Calculated properties

We ran r2SCAN meta-GGA on Zr5Mg4 [P63/mmc, No. 194] and found that its mean atomic volume is 23 A^3/atom.
When ScC8 [P6/mmm, No. 191] is calculated with r2SCAN meta-GGA, the magnetic moment per atom is 0.0 Bohr magnetons per atom.
We ran r2SCAN meta-GGA on Pt2ReTa4 [P21/m, No. 11] and found that its B_0 is 257 GPa.
When Al4Sc6B9 [P3m1, No. 156] is calculated with r2SCAN meta-GGA, the mean atomic volume is 12 A^3/atom.
We ran r²SCAN+U on TiMnLi2O4 [Imma, No. 74] and found that its B_0 is 117 GPa.
When GaNi4Hf [F-43m, No. 216] is calculated with r2SCAN meta-GGA, the formation energy is -0.4 eV atom⁻¹.
When the W2TaAl2LiN6 (011) surface [Cmcm, No. 63] is calculated with r2SCAN meta-GGA, the surface energy σ is 2.9 J/m2.
We ran r2SCAN meta-GGA on the Zr15HgPb16O48 (11-20) surface [R3, No. 146] and found that its surface energy σ is 1.1 J/m2.